Simulation summary

Within r²SCAN+rVV10//rev-vdW-DF2, HI on Mo(110) with 4.5 preadsorbed N(CH3)2 per nm² (slab area 1.12 × 10⁻¹⁴ cm² per cell) (remark: the same calculation in rev-vdW-DF2 missed its lab check on clean surfaces; the layer rearranges into a higher form than its reference, and a lower one may exist; an adsorbed state may be short-lived) is found to have a change in E_ads with respect to the pristine surface (positive = less strongly bound) of 0.52 eV.